Simulation summary

Task: estimate the optB86b-vdW result for NaZr3Te6 in P-31m.
Answer: mean specific surface energy of the Wulff polyhedron 0.40 J/m2, Wulff area fraction of the main facet family 35 %, flatness of the Wulff construction 1.86, crystal elongation from the Wulff construction 1, equilibrium crystal shape (ECS) sphericity Ψ 0.85 and formation energy E_f of 5 nm NPs -0.808 eV atom⁻¹